First-principles data

Q: What does PBEsol ΔSCF on r²SCAN+rVV10 geometries give for a surface Al atom (bonded to 6 Al, and to N of the adsorbate; 0.6 Å above the adsorbate-free surface's top heavy atom; one of 2 alike) beside intact adsorbed Hf(NMe2)4 on bare (111)-oriented aluminum surface (coverage 0.91 per nm²) (remark: its lab check passed, but had no case like this)?
A: The binding energy of the Al 2p3/2 photoemission line (zero at the Fermi level, calibrated using one measured line) is 72.95 eV and the ΔBE(Al 2p3/2) vs. the substrate peak is 0.31 eV.

Task: estimate the PBEsol ΔSCF on r²SCAN+rVV10 geometries result for the clean α-Al2O3(1-102) surface (remark: its calibration, in a metal, may not carry over).
Answer: interior Al 2p3/2 BE (depth ≈ 4 Å, vs. E_vac, one-point calibration to experiment) 78.95 eV

Q: What does r²SCAN ΔSCF on r²SCAN+rVV10 geometries give for a surface Al atom (bonded to 6 Ru and 2 Al, and to O of the adsorbate; 0.1 Å above the adsorbate-free surface's top heavy atom) beside intact adsorbed CF3COOH on clean RuAl(110) (coverage 1.00 per nm²) (remark: its lab check passed, but had no case like this; its calibration, in a metal, may not carry over)?
A: The binding energy of the Al 2p3/2 photoemission line (zero at the Fermi level, calibrated using one measured line) is 72.30 eV.

Q: What does RPBE ΔSCF on r²SCAN+rVV10 geometries give for a surface Al atom (bonded to 6 Ni and 4 Al, and to O of the adsorbate; level with the adsorbate-free surface's top heavy atom; one of 2 alike) beside reacted N2O (split into N2 (on Ni) and O (on Al and Ni)) on clean NiAl(110) (coverage 1.08 per nm²) (remark: its lab check passed, but had no case like this; its calibration, in a metal, may not carry over; other products may be lower)?
A: The binding energy of the Al 2p3/2 photoemission line (zero at the Fermi level, calibrated using one measured line) is 72.82 eV.

Task: estimate the PBEsol ΔSCF on r²SCAN+rVV10 geometries result for AlN(10-10), with one NH2 on each top Al and one H on each top N (remark: its lab check passed, but had no case like this; its calibration, in a metal, may not carry over).
Answer: interior Al 2p3/2 BE (depth ≈ 6 Å, vs. E_vac, one-point calibration to experiment) 77.21 eV

Q: What does PBEsol ΔSCF on r²SCAN+rVV10 geometries give for an Al atom (bonded to 3 Cl, and to 3 Rh of the surface) of intact adsorbed AlCl3 on bare (111)-oriented rhodium surface (coverage 1.01 per nm²) (remark: its lab check passed, but had no case like this; its calibration, in a metal, may not carry over; at best metastable, as a reacted form is lower)?
A: The binding energy of the Al 2p3/2 photoemission line (zero at the Fermi level, calibrated using one measured line) is 73.44 eV.

Task: estimate the HSE06 ΔSCF on r²SCAN+rVV10 geometries result for an Al atom (bonded to 2 C and Cl, and to O of the surface) of intact adsorbed AlMe2Cl on α-quartz SiO2(0001) with 9.7 geminal silanols per nm² (coverage 0.70 per nm²) (remark: its lab check passed, but had no case like this; its calibration, in a metal, may not carry over).
Answer: Al 2p3/2 BE (vs. E_vac of the adsorbate-free surface, one-point calibration to experiment) 78.85 eV

Q: What does r²SCAN ΔSCF on r²SCAN+rVV10 geometries give for an Al atom (in C2H6Al; bonded to 2 C, and to Ge of the surface) of reacted AlMe3 (split into C2H6Al (on Ge) and CH3 (on Ge)) on clean Ge(100)-p(2×2) surface with asymmetric dimers (coverage 0.78 per nm²) (remark: its lab check passed, but had no case like this; its calibration, in a metal, may not carry over; other products may be lower)?
A: The Al 2p3/2 BE (vs. E_vac of the adsorbate-free surface, one-point calibration to experiment) is 77.94 eV.

Q: What does r²SCAN ΔSCF on r²SCAN+rVV10 geometries give for an Al atom (in AlCl2; bonded to 2 Cl, and to 3 Ir of the surface) of the adsorbed product of the step AlCl3 → AlCl2* + Cl* on bare (111)-oriented iridium surface (coverage 0.98 per nm²) (remark: its lab check passed, but had no case like this; its calibration, in a metal, may not carry over; the product may have lower forms)?
A: The binding energy of the Al 2p3/2 photoemission line (zero at the Fermi level, calibrated using one measured line) is 73.07 eV.

Task: estimate the r²SCAN ΔSCF on r²SCAN+rVV10 geometries result for an Al atom (in C2H6Al; bonded to 2 C, and to Si of the surface) of the adsorbed product of the step Si-H* + AlMe3 → Si-AlMe2* + CH4 on H-terminated Si(100)-(2×1) (one H per dimer atom) (coverage 0.85 per nm²) (remark: its lab check passed, but had no case like this; its calibration, in a metal, may not carry over; the product may have lower forms).
Answer: Al 2p3/2 BE (vs. E_vac of the adsorbate-free surface, one-point calibration to experiment) 78.05 eV

Q: What does r²SCAN ΔSCF on r²SCAN+rVV10 geometries give for an Al atom (in CH3Al; bonded to C, and to 3 Ru of the surface) of reacted AlMe3 (split into CH3Al (on Ru) and 2 × CH3 (on Ru)) on bare Ru(0001) (coverage 0.99 per nm²) (remark: its lab check passed, but had no case like this; its calibration, in a metal, may not carry over; other products may be lower)?
A: The binding energy of the Al 2p3/2 photoemission line (zero at the Fermi level, calibrated using one measured line) is 72.16 eV.

Q: What does r²SCAN ΔSCF on r²SCAN+rVV10 geometries give for an Al atom (bonded to 3 Cl, and to N of the surface) of intact adsorbed AlCl3 on bare cubic TaN(100), distorted (coverage 0.65 per nm²) (remark: its lab check passed, but had no case like this; the thin slab distorts; the surface is metastable, as it has a lower form; the slab is probably too thin, so it may be 0.4 eV off; its calibration, in a metal, may not carry over)?
A: The binding energy of the Al 2p3/2 photoemission line (zero at the Fermi level, calibrated using one measured line) is 75.48 eV.